[HSE06@PBE] WMoSe3Te (space group P3m1): calculated E_gap = 1.06 eV